First-principles data

monoclinic Sc₃LaAs₄Te₄ (Pm) / HSE06 / mixing energy relative to ScAsTe and LaAsTe in the Pnma structure 25.50 meV atom⁻¹